When Li₃CuCl₄ in No. 215 is calculated with r²SCAN, the ε_∞ (r2SCAN) is 2.77.